Calculated properties

[ωB97M-V//r²SCAN+rVV10] aminated monoclinic HfO2(001) surface with 3.8 NH2 and 3.8 OH groups per nm² (all in bridging sites), reaction N-H* + HfCl4 → N-HfCl3* + HCl at a full inhibitor layer of aniline (bound by aniline + NH2* → C6H6N* + NH3; 3.8 per nm²), less one molecule per cell,, in-plane cell area 1.06 nm² (remark: not checked against measurements; the slab has a lower form): energy of the transition state with respect to the separated reactants = -0.98 eV, activation energy from the adsorbed state = 1.39 eV, inhibitor-induced shift in transition-state energy (inhibited minus uninhibited surface, each at its best site) = 0.09 eV, reaction energy before product desorption, relative to the separated reactants = -1.45 eV, reaction energy from the separated reactants to the separated products = -1.03 eV
[optB88-vdW//r²SCAN+rVV10] clean TiN(100), reaction Ru(EtCp)2 → C14H17Ru* + H* (by C-H scission, on the surface's metal atoms; Ru(EtCp)2 = bis(ethylcyclopentadienyl)ruthenium) at a full inhibitor layer of benzaldehyde (bound by benzaldehyde → benzaldehyde*; 2.2 per nm²), in-plane cell area 1.78 nm² (remark: not checked against measurements; from a constrained structure, not a true saddle): energy of the transition state with respect to the separated reactants = 0.79 eV, activation energy from the adsorbed state = 1.85 eV, inhibitor-induced shift in transition-state energy (inhibited minus uninhibited surface, each at its best site) = 0.58 eV
[HSE06-D3(BJ)//r²SCAN+rVV10] amorphous Al2O3 with 7.2×10¹⁴ OH/cm², reaction MoCl5 → MoCl4* + Cl* at a full inhibitor layer of phenylphosphonic acid (bound by PhPO3H2 + OH* → PC6H6O3* + H2O; 3.6 per nm²), less one molecule per cell,, in-plane cell area 1.11 nm² (remark: not checked against measurements; an unconfirmed saddle; one patch of a glass that a learned potential made; the reference layer relaxed to a lower form; the slab has a lower form): energy of the transition state with respect to the separated reactants = 0.78 eV, activation energy from the adsorbed state = 2.03 eV, inhibitor-induced shift in transition-state energy (inhibited minus uninhibited surface, each at its best site) = 2.74 eV
[optB88-vdW//r²SCAN+rVV10] bare W(110), reaction Al(iBu)3 → C12H26Al* + H* (by C-H scission; Al(iBu)3 = triisobutylaluminium) at a full inhibitor layer of butanethiol (bound by BuSH → C4H9S* + ½ H2; 6.1 per nm²), 1.48 nm² cell (remark: not checked against measurements; from a constrained structure, not a true saddle): energy of the transition state with respect to the separated reactants = 4.60 eV, activation energy from the adsorbed state = 5.37 eV, inhibitor-induced shift in transition-state energy (inhibited minus uninhibited surface, each at its best site) = 6.69 eV
[r²SCAN+rVV10] model ruthenium native oxide, disordered RuO2 on Ru(0001), OH density 3.8 per nm², reaction O-H* + HfCp2Cl2 → O-Hf(C5H5)2Cl* + HCl (HfCp2Cl2 = dichlorobis(cyclopentadienyl)hafnium), in-plane cell area 1.57 nm² (remark: this method missed its lab check on barriers; a lower path may exist; one patch of a glass that a learned potential made): energy of the transition state with respect to the separated reactants = -0.75 eV
[ωB97M-V//r²SCAN+rVV10] amorphous SiO2 with 4.1 OH per nm², reaction O-[C3H9Si]* + Cu(hfac)2 → O-Cu(hfac)* + [C3H9Si]hfac (Cu(hfac)2 = bis(hexafluoroacetylacetonato)copper) at a full inhibitor layer of (dimethylamino)trimethylsilane (bound by SiMe3(NMe2) + H* → SiC3H9* + C2H7N; 2.8 per nm²), less one molecule per cell,, 1.45 nm² cell (remark: not checked against measurements; from a constrained structure, not a true saddle; one patch of a glass that a learned potential made; the slab has a lower form): energy of the transition state with respect to the separated reactants = 0.97 eV, activation energy from the adsorbed state = 1.99 eV
[r²SCAN+rVV10] bare Cu(111) slab, reaction Ta(NtBu)(NMe2)3 → C10H26N4Ta* + H* (by C-H scission; Ta(NtBu)(NMe2)3 = (tert-butylimido)tris(dimethylamido)tantalum) at a full inhibitor layer of butanethiol (bound by BuSH → C4H9S* + ½ H2; 6.1 per nm²), less one molecule per cell,, in-plane cell area 1.48 nm² (remark: not checked against measurements; a surface atom is drawn up, over an unknown barrier; an unconfirmed saddle; its electronic state is in doubt): energy of the transition state with respect to the separated reactants = 2.41 eV, activation energy from the adsorbed state = 3.07 eV, inhibitor-induced shift in transition-state energy (inhibited minus uninhibited surface, each at its best site) = 3.42 eV
[r²SCAN+rVV10] bare Ru(0001), reaction Al(iBu)3 → Al(iBu)2* + iBu* (Al(iBu)3 = triisobutylaluminium) at a full inhibitor layer of aniline (bound by aniline → C6H6N* + ½ H2; 1.9 per nm²), 1.57 nm² cell (remark: not checked against measurements; an unconfirmed saddle): energy of the transition state with respect to the separated reactants = -0.60 eV, activation energy from the adsorbed state = 1.39 eV
[r²SCAN+rVV10] hydroxylated (0001) surface of hexagonal La2O3 with 10.0 OH groups per nm², reaction [C4H9S]* + Ru(EtCp)2 → EtCp* + [C4H9S]Ru(EtCp) (Ru(EtCp)2 = bis(ethylcyclopentadienyl)ruthenium) at a full inhibitor layer of butanethiol (bound by BuSH + OH* → C4H9S* + H2O; 5.8 per nm²), less one molecule per cell,, in-plane cell area 1.20 nm² (remark: not checked against measurements; from a constrained structure, not a true saddle; other bonds change too; the slab has a lower form; the surface has many forms, and lower ones may exist): energy of the transition state with respect to the separated reactants = 5.57 eV, activation energy from the adsorbed state = 6.37 eV
[rev-vdW-DF2//r²SCAN+rVV10] bare Mo(110) slab, reaction [C6H13S]* + MoO2Cl2 → Cl* + [C6H13S]MoO2Cl* at a full inhibitor layer of hexanethiol (bound by HexSH → C6H13S* + ½ H2; 5.9 per nm²), less one molecule per cell,, in-plane cell area 1.54 nm² (remark: not checked against measurements; the reference layer relaxed to a lower form; the top may be a constrained point on the way into the layer): energy of the transition state with respect to the separated reactants = 0.43 eV
[HSE06-D3(BJ)//r²SCAN+rVV10] amorphous MoO3 with 4.1 OH per nm² (a model of molybdenum's native oxide), carrying the product of Ru(cymene)(chd) → Ru(cymene)* + chd, reaction Ru(cymene)* + H2 → Ru(H2)* + cymene, 1.46 nm² cell (remark: not checked against measurements; a lower path may exist; from a constrained structure, not a true saddle; one patch of a glass that a learned potential made; the precursor's own reaction is doubtful): energy of the transition state with respect to the separated reactants = 0.59 eV
[rev-vdW-DF2//r²SCAN+rVV10] Si(100)-(2×1), with one Cl on each dimer atom, reaction Hf(NEtMe)4 → Hf(NEtMe)3* + NEtMe* (opening one of the surface's Si-Si bonds; Hf(NEtMe)4 = tetrakis(ethylmethylamido)hafnium), 1.18 nm² cell (remark: r2SCAN+rVV10 missed its lab check on barriers; a higher saddle may lie on the way; a lower path may exist; crowded by its periodic images): energy of the transition state with respect to the separated reactants = 2.44 eV